Simulation summary

[hybrid DFT (HSE06)] alpha-CaZn2(PO4)2: formation energy = -2.4 eV/atom
[rev-vdW-DF2] Cl1 O2 Sb1 Sr1 in Cmcm: formation energy = -2.3 eV/atom
[r²SCAN+rVV10] Hg1 S3 Zn2 in Fdd2: formation energy = -0.7 eV/atom
[r²SCAN+U] Cu1 O6 S2 Sr1 in C2/c: formation energy = -1.8 eV/atom
[hybrid DFT (HSE06)] Aurivillius-phase BaBi2Ta2O9 in I4/mmm: formation energy = -2.4 eV/atom
[hybrid DFT (HSE06)] Ag3 Ga1 In2 Se6 in C2: formation energy = -0.6 eV/atom
[r²SCAN+U] Bi2 Sn3 Te6 in R-3m: formation energy = -0.3 eV/atom
[r²SCANh] B2 Ba1 S4 in Cc: formation energy = -1.2 eV/atom
[r²SCAN+rVV10] pyrite-type MgTe2 in Pa-3: formation energy = -0.7 eV/atom
[DFT (r2SCAN)] C3 Nb2 Sc1 in P-3m1: formation energy = -0.7 eV/atom
[DFT (r2SCAN)] Al1 Fe8 Nb3 in P3m1: formation energy = -0.1 eV/atom
[DFT (r2SCAN)] Fe8 Si1 in C2/m: formation energy = -0.1 eV/atom
[DFT (r2SCAN)] Ca1 Mg3 Zn1 in P2_1/m: formation energy = -0.1 eV/atom
[r²SCAN+rVV10] Hg1 Mg2 Te4 Zn1 in I-42m: formation energy = -0.7 eV/atom
[DFT (r2SCAN)] ScAl3N4 in Cm: formation energy = -1.6 eV/atom
[DFT (r2SCAN)] Bi1 S2 Y4 in Cmcm: formation energy = -1.6 eV/atom